DFT results

HgTe (mercuric telluride) (space group F-43m, No. 216) | PBEsol | highest phonon frequency at q = 0 for the cell used in the calculation 108.8 1/cm
ε-tricobalt nitride, +1.5% uniaxial strain along [0001], other dimensions held | LDA | theoretical energy band gap 0.0 eV
La3SbBiAs (space group C2/c, No. 15), at 2 GPa | r2SCAN+SOC | mean atomic volume 33 Å^3/atom
Mg2Cd2HgSeTe4 (space group Cm, No. 8) | LDA | theoretical smallest direct gap 0.572 eV